We ran r²SCAN+rVV10 on single Ti atom on freestanding 1H-WS<sub>2</sub> monolayer with two adjacent S vacancies in the top S layer (adsorbed state for incidence from below) (remark: this method missed its lab check) and found that its out-of-plane position relative to the sheet centre plane is -3.06 Å. We ran rev-vdW-DF2//r²SCAN+rVV10 on HBr on Ge(100)-(2×1) with each dimer atom capped by a single H (adsorbed without dissociation, 0.78/nm²) (remark: not checked against measurements) and found that its E<sub>slab</sub>+ads − E<sub>slab</sub> − E<sub>ads</sub>,free is -0.19 eV. When the reaction Mo((CH3)3CN)2(N(CH3)2)2* → Mo((CH3)3CN)(N(CH3)2)2* + (CH3)3CN* on Si-terminated tetragonal MoSi2(112) is calculated with harmonic transition-state theory on RPBE//rev-vdW-DF2 (remark: only an estimate, as no saddle converged), the 200 °C forward rate constant, log10(k/s⁻¹) is -8.0, the 300 °C forward rate constant, log10(k/s⁻¹) is -4.4, the 400 °C forward rate constant, log10(k/s⁻¹) is -1.9, the lg(k<sub>rev</sub>/s⁻¹) at 300 °C, site-normalised, unit coverages is -19.5 and the log10 of the reaction probability per incident gas molecule at 300 °C is -27.9. We ran DFT-PBEsol on a free-standing 0.2 nm thick (111) film of Co [Fm-3m] (1 atomic layer) and found that its N(E<sub>F</sub>) is 1.84 states/(eV atom). When gallium interstitial in amorphous WN (geometry-optimized from the largest cavities, site average) is calculated with RPBE on r²SCAN geometries (remark: not checked against measurements; a learned potential made the glass; the glass settled further at some sites), the E<sub>sol</sub> vs. bulk Ga is 1.01 eV. When a Zn atom (bonded to 4 O; 2.93 Å from the defect) at interstitial H (charge -1; as H on metal; nearest metals Zn at 1.7 Å, In at 1.8 Å, Zn at 2.9 Å, Ga at 3.2 Å and In at 3.4 Å) in a-InGaZnO<sub>4</sub> (cooling rate 270 K/ps) is calculated with DFT-r2SCAN (remark: such values missed their lab check; a learned potential made the glass; usually not the lowest form at this charge; includes a lasting rearrangement of the glass), the zinc-67 quadrupolar coupling C_Q is 13.3 MHz and the electric field gradient asymmetry parameter is 0.75. When Gd-doped polar orthorhombic ZrO<sub>2</sub> (Pca2₁) with Gd on 6.25% of cation sites and charge-compensating vacancies on 1.56% of O sites ((111) film with ε<sub>xx</sub> = ε<sub>yy</sub> = 0% in the film plane, one Zr<sub>30</sub>Gd<sub>2</sub>O<sub>63</sub> SQS supercell, homogeneous reversal, former spacer layers carrying the polarization afterwards and former polar layers acting as spacers) is calculated with DFT-r2SCAN (remark: the same calculation in r2SCAN+rVV10 missed its lab check; real films switch at far lower fields), the intrinsic coercive field from max. dE/dP along the path, forward switching is 5.1 MV/cm and the E<sub>c</sub> (intrinsic, max. path slope, backward) is 5.1 MV/cm. We ran optB88-vdW//r²SCAN+rVV10 on the reaction BuSH → SBu* + H* (by S-H scission, opening one of the surface's Si-O bonds; BuSH = butanethiol) on dried amorphous SiO2, with strained, exposed Si and 1.4 free OH per nm² (1.45 nm² cell) (remark: not checked against measurements; one patch of a glass that a learned potential made; the slab has a lower form) and found that its reaction energy before product desorption, relative to the separated reactants is -2.08 eV. We ran DFT-r2SCAN on 4H-SiC (space group P6₃mc) with 0.781% of the Si atoms replaced by Ga (3.8×10²⁰ cm⁻³) (periodic array of neutral dopants, site beside 4 C (hexagonal), at the undoped r2SCAN lattice, site symmetry 3m) (remark: the same calculation in HSE06 missed its lab check; another form is close in energy, and other methods may prefer it) and found that its change in m<sub>opt</sub> with SOC relative to without SOC (undoped host, RBA, matched hole density) is 1 %. We ran PBE0-D3(BJ)//ωB97X-D3(BJ) on the gas-phase dissociative ionization e⁻ + AsF2Cl → AsF2⁺ + Cl + 2 e⁻ (remark: not checked against measurements) and found that its thermochemical threshold at 0 K is 12.63 eV. We ran LAK on r²SCAN geometries on an O atom (bonded to 2 In and 1 Ga; 3.90 Å from the defect) at interstitial H (charge -1; as a hydroxyl; nearest metals In at 2.6 Å, In at 2.8 Å, Ga at 2.9 Å, Ga at 3.0 Å and Ga at 3.4 Å) in amorphous ternary oxide containing indium and gallium in a mole ratio of 1 to 2 (remark: such values missed their lab check; a learned potential made the glass; metals trap two of the electrons, and in HSE06 such forms are almost never as stable as charge +1) and found that its ¹⁷O C_Q is 5.21 MHz. When the reaction CHCCHCC* → CCCHCC* + H* on Al/Co-terminated CoAl(110) is calculated with RPBE//rev-vdW-DF2 (remark: not checked against measurements), the energy change of the surface reaction, each species adsorbed on its own is 0.28 eV. When the etch step (*N)2(*NH)SiBr + HF(g) → (*N)2(*NH)SiF + HBr(g) (HF replacing Br) on NH<sub>2</sub>/NH-terminated β-Si<sub>3</sub>N<sub>4</sub>(0001) (6.0 NH<sub>2</sub>/nm², 6.0 NH/nm²) (cell area 1.50 nm²) is calculated with transition-state theory on RPBE//r²SCAN+rVV10 (remark: r2SCAN+rVV10 missed its lab check on barriers), the log₁₀[r(1 Torr, 250 °C)/s⁻¹] for reaction from the gas phase (r per free site) is -5.3, the log₁₀[r(1 Torr, 600 °C)/s⁻¹] for reaction from the gas phase (r per free site) is -1.7, the log₁₀ of the surface reaction rate constant k (s⁻¹) from the adsorbed state at 25 °C is -8.8, the log₁₀ of the surface reaction rate constant k (s⁻¹) from the adsorbed state at 250 °C is 0.8 and the log₁₀ of the surface reaction rate constant k (s⁻¹) from the adsorbed state at 600 °C is 6.0. We ran DFT-HSE06 on W<sub>Al</sub> in monoclinic ordered Sc<sub>0.125</sub>Al<sub>0.875</sub>N [#8] (alloy with ordered site occupancy, 2a crystallographic site with 4 adjacent nitrogen atoms, 1.91 Å away on average, μ<sub>i</sub> set to the energy per atom of each pure element) (remark: a hybrid suits this metal reservoir poorly; not checked against measurements) and found that its defect formation energy with E<sub>F</sub> halfway between the VBM and CBM is 4.58 eV, its preferred defect charge q with the electron chemical potential at mid-gap is 1 e, its formation energy (charge +3, Fermi level at VBM) is -2.31 eV, its formation energy (charge +2, Fermi level at VBM) is -0.59 eV, its formation energy (charge +1, Fermi level at VBM) is 1.90 eV and its formation energy (charge 0, Fermi level at VBM) is 5.60 eV. When w-AlN:La with La at 16.7% of cation sites ((0001) thin film under -1% biaxial strain, one quasirandom Al<sub>40</sub>La<sub>8</sub>N<sub>48</sub> supercell) is calculated with r²SCAN+rVV10, the average volume per cation is 23.36 Å3, the c/a ratio is 1.627, the mean wurtzite internal parameter u is 0.3795 and the σ<sub>∥</sub> (mean in-plane stress, tensile positive) is -3.6 GPa. When the gas-phase reaction CH2CHOH → CH2CHO + H is calculated with optB88-vdW//PBE0-D3(BJ) (remark: not checked against measurements), the heat of reaction, ΔH, at 298 K is 342.4 kJ mol⁻¹. When the reaction Ti(N(CH3)2)2(NH)* + H* → Ti(N(CH3)2)(NH)* + HN(CH3)2* on N/Ti-terminated TiN(100) is calculated with r²SCAN+rVV10//rev-vdW-DF2 (remark: this method puts whole depositions too far uphill), the energy change of the surface reaction, each species adsorbed on its own is 0.78 eV. When a vacancy on the O sublattice at the 180° ferroelectric domain wall on (010) in polar orthorhombic (Pca2₁) HfO<sub>2</sub> (with the tetragonal pattern reversed and the polar layers in register, which is locally Pbca, at +1% biaxial strain across the polar axis, charge +2, defect at (0.25, 0.25, 0.25) of the non-polar parent's cell, 4-fold O site, one defect per 53 Å² of wall) is calculated with LDA on r²SCAN+rVV10 geometries (remark: not checked against measurements; uncorrected for its images' field, which can attract the wall), the domain-wall binding energy of the defect (positive = bound) is -0.002 eV and the abs(ΔE) between the two domains is 0.000 eV. We ran r²SCAN ΔSCF on r²SCAN+rVV10 geometries on a C atom (bonded to 3 H and C; 2.9 Å above the adsorbate-free surface's top heavy atom) of intact adsorbed AlEt3 on Mo(110) slab with a p(2×1) array of O adatoms in threefold-coordinated hollows (½ monolayer) (surface coverage 0.89 nm⁻²) (remark: not checked against measurements; at best metastable, as a reacted form is lower) and found that its core-level C 1s binding-energy shift (relative to C bonded to 3 H and C in gaseous AlEt3, after adding the adsorbate-free surface's work function) is -1.03 eV, its initial-state part of the C 1s shift (relative to C bonded to 3 H and C in gaseous AlEt3, after adding the adsorbate-free surface's work function) is 0.57 eV and its final-state (screening) part of the C 1s shift (relative to C bonded to 3 H and C in gaseous AlEt3, after adding the adsorbate-free surface's work function) is -1.60 eV. When wurtzite GaN with Ca on 8.33% of the cation sites and Zr on 8.33% of the cation sites ((0001) film at -2% biaxial strain, one quasi-random Ga40Ca4Zr4N48 cell) is calculated with r²SCAN+rVV10 (remark: this method missed its lab check), the ε∞ (E ⊥ c) is 5.64 and the optical dielectric constant along the c-axis is 5.92. We ran DFT-r2SCAN on Ru<sub>C</sub> in hexagonal tungsten monocarbide [#187] (element-rich limits at μ<sub>i</sub> = μ<sub>i</sub>(pure element) or where a vacancy formation energy reaches zero, other compounds neglected) (remark: not checked against measurements) and found that its heat of solution of bulk ruthenium at the W-rich limit is 7.37 eV and its heat of solution of bulk ruthenium at the C-rich limit is 7.83 eV. We ran PBEsol on HSE06 geometries on the model's 2 O atoms bonded to one Al, one Ga and one Zn in the amorphous InGaZn4O7 in a stack of all-amorphous Al<sub>2</sub>O<sub>3</sub>-on-InGaZn<sub>4</sub>O<sub>7</sub> stack (remark: atoms' shifts narrowly missed their lab check; one small model of the interface) and found that its mean initial-state O 1s core-level shift (CLS), referenced to the average BE inside the a-InGaZn<sub>4</sub>O<sub>7</sub> is -0.70 eV, its minimum O 1s binding-energy shift in the initial-state approximation, referenced to the mean line inside the amorphous InGaZn<sub>4</sub>O<sub>7</sub> layer is -1.14 eV and its highest O 1s core-level BE shift excluding final-state effects, referenced to the mean line inside the amorphous InGaZn<sub>4</sub>O<sub>7</sub> is -0.25 eV. When randomly placed Ta atoms on Si sites in TaSi2 [P6222] (12.2 per 100 lattice sites, or 18% of the Si sites, atoms at rest, averaged over directions) is calculated with LDA + Kubo-Greenwood on PBEsol geometries (remark: not checked against measurements), the residual electrical resistivity is 194 μΩ-cm and the concentration-normalised residual resistivity of the defects is 16 μΩ cm per % of sites. When the reaction Al(acac)(CH3)2* → Al(CH3)2* + acac* on Ru(10-15) (acac: acetylacetonate) is calculated with harmonic transition-state theory on RPBE//rev-vdW-DF2 (remark: only an estimate, as no saddle converged; further bonds break past the saddle), the 200 °C forward rate constant, log10(k/s⁻¹) is 13.0, the 300 °C forward rate constant, log10(k/s⁻¹) is 13.1, the 400 °C forward rate constant, log10(k/s⁻¹) is 13.1, the lg(k<sub>rev</sub>/s⁻¹) at 300 °C, site-normalised, unit coverages is 6.6 and the log10 of the reaction probability per incident gas molecule at 300 °C is -4.7. We ran one-shot HSE06 on r²SCAN+rVV10 orbitals and geometries on a free-standing (100) film of 3 cation layers cut from body-centred tetragonal (P42/mnm) GaN (clean slab, indexed to a 5.5 × 5.5 × 3.2 Å bulk cell) (remark: this method missed its lab check; the k-mesh can miss a band edge) and found that its ionization energy from the bulk VBM averaged over both surfaces is 6.43 eV. We ran optB88-vdW//rev-vdW-DF2 on the dissociation of adsorbed CH<sub>3</sub>C to adsorbed CH<sub>2</sub>C and H on Sc/Si-terminated ScSi(010) (unit cell with c < a < b) (remark: the same calculation in rev-vdW-DF2 missed its lab check) and found that its activation barrier relative to the adsorbed reactant is 0.85 eV. When the reaction CH3C* → CH2C* + H* on Ni(111) is calculated with harmonic transition-state theory on r²SCAN+rVV10//rev-vdW-DF2 (remark: the same calculation in rev-vdW-DF2 missed its lab check on barriers), the 200 °C forward rate constant, log10(k/s⁻¹) is 4.7, the 300 °C forward rate constant, log10(k/s⁻¹) is 6.1, the 400 °C forward rate constant, log10(k/s⁻¹) is 7.0 and the lg(k<sub>rev</sub>/s⁻¹) at 300 °C, site-normalised, unit coverages is 6.9. We ran DLPNO-CCSD(T)/CBS//B3LYP-D4 plus ωB97M-V/SMD solvation on the cleavage of the In–P bond by HF in water for the In(OH)<sub>2</sub>(H<sub>2</sub>O)-PH<sub>2</sub> cluster model of InP (no further explicit waters, etchant at 1 mol/L, a path on which the metal first binds the new group) (remark: this method missed its lab check; the change with temperature is unreliable; the metal has fewer neighbors than in many solids, so may react far more easily than its film; the metal may hold too few waters; ωB97M-V's barriers on metals are below measured ones) and found that its common logarithm of the transition-state theory (TST) rate per bond per second in 1 molar etchant at 80 °C is -2.9. When P substituting for Ir at an intrinsic stacking fault (ISF) on (111) in cubic iridium [#225] is calculated with RPBE on r²SCAN geometries (remark: not checked against measurements; a lower structure may be missing), the segregation energy at the site closest to the fault plane (negative = bound) is -0.333 eV. We ran r²SCAN+rVV10 on a shorted PbTiO<sub>3</sub>-based FeCAP (P4mm phase, (001) orientation) with Pt(001) electrodes (17 cation planes thick, ending in TiO2, at -2% biaxial strain, fcc Pt strained to fit the film, abrupt single-domain model, at the interface that the polarization points toward) (remark: not checked against measurements) and found that its areal density of contacts between titanium in the film and platinum in the electrode is 27.7 per nm², its minimum d(Ti–Pt) across the interface (film Ti, electrode Pt) is 2.88 Å and its mean contact distance between the film's titanium and the electrode's platinum atoms is 2.88 Å. When an O atom (bonded to 3 Hf at 2.05 to 2.25 Å; 2.9 Å from the defect's centre; 4.3 Å into the amorphous HfO2 from the electrode's outer plane) at interstitial O (2.0 Å into the amorphous HfO2 from the electrode's outer plane) in a stack of amorphous HfO2 and amorphous SiO2 between TiN(001) electrodes with 1.7 more O per nm² is calculated with PBEsol ΔSCF on r²SCAN geometries (remark: atoms' shifts narrowly missed their lab check; one small model of the interface; includes a wider rearrangement of the stack; atoms move off their sites), the O 1s binding energy shift with respect to the same atom without the defect is -0.18 eV, the initial-state part of the defect-induced O 1s BE shift (same atom, with vs. without the defect) is -0.45 eV and the final-state component of the O 1s CLS vs. the same atom in the defect-free cell is 0.27 eV. When the gas-phase reaction Ta((CH3)3CN)(N(CH3)2)3 → Ta(N(CH3)2)3 + (CH3)3CN is calculated with a collision-limit estimate on PBE0-D3(BJ) with Lindemann falloff (remark: not checked against measurements; a species has a lower, rearranged form; the products need a change of spin), the log10 of the upper limit to the rate constant in s⁻¹ at 300 °C in 100 Pa of N<sub>2</sub> is -33.1.